Computed values

compound, symmetry, theory, formation energy from the elements [eV atom⁻¹], measured
Ti3Fe4Ga, P4/mmm, r2SCAN, -0.2, -
Ra2AtBrF2, P4mm, r2SCAN+rVV10, -3.2, -
BiO2, R3m, r2SCAN, -1.0, -
LiMoSb2O8, Cmmm, r2SCAN+U, -1.8, -
Ti6Fe5Ru, Immm, r2SCAN, -0.3, -
trigonal Se, P3_121, r2SCAN+rVV10, 0.0, "Se (amorphous, vitreous): formation enthalpy = 5 kJ/mol (298 K, relative to gray Se)"
C14H15N3O5S2, P1, r2SCAN+rVV10, -0.2, -
Cs2PdCrS4, Fddd, r2SCAN+rVV10, -1.0, -
barite-type CaSO4, Pnma, r2SCAN, -2.3, "CaSO4 (Cmcm): formation enthalpy = -1435 kJ/mol, or -2.479 eV/atom (298 K)"
Zr6C2ON3, C2/m, r2SCAN, -1.8, -
La3FeSb, Pm-3m, r2SCAN+rVV10, -0.5, -
CaLuO(BO3), Pnma, r2SCAN, -3.4, -
LuVF6, C2/m, r2SCAN+U, -3.8, -
Li2CePuCl8, P2/m, r2SCAN+U, -2.3, -
NbNiCu, Imm2, r2SCAN, -0.1, -
Ca3Al2Ge2, C2/m, r2SCAN, -0.5, -